DFT results

* NbMnCo (Imma): r2SCAN energy of formation -0.08 eV/atom
* GaRuO3 (P2/c): r2SCAN energy of formation -1.50 eV/atom
* iron(II) thiocyanate (C2/m): r2SCAN+rVV10 energy of formation 0.11 eV/atom
* AlSi3 (Imma): r2SCAN energy of formation 0.03 eV/atom
* TaMn7Ni8As8 (Pmm2): r2SCAN energy of formation -0.41 eV/atom
* CoMn2O5(OH) (Pmn21): r2SCAN energy of formation -1.69 eV/atom
* BiSc2O5 (Pc): r2SCAN+rVV10 energy of formation -2.84 eV/atom
* Co3Ga (P4/mmm): r2SCAN energy of formation -0.06 eV/atom
* V2SiO6 (P2_1/c): r2SCAN+U energy of formation -2.65 eV/atom
* Cs6Li4MgAs28 (Fd-3m): HSE06 energy of formation -0.28 eV/atom
* Ba2HfNbTe6 (Cm): r2SCAN energy of formation -1.25 eV/atom
* Pd2HfO6 (Pmn2_1): r2SCAN energy of formation -1.54 eV/atom